First-principles data

4H-SiC, nitrogen interstitial defect adjacent to a nitrogen interstitial defect, 4H polytype, charge -1, spin 1/2, about C1 symmetry, nucleus: N with 1 C at 1.38 Å and 3 Si at 1.80 to 2.01 Å, part of the defect and with the most spin / DD-PBE0 on HSE06 geometries (remark: this charge is never the stable one) / isotropic part of the nitrogen-14 hyperfine tensor 11.2 MHz / axial part b of the ¹⁴N hyperfine interaction (A∥ = a_iso + 2b) 20.7 MHz / ¹⁴N NQCC -3.64 MHz / N↑ − N↓ in the atom's Voronoi cell 0.352 electrons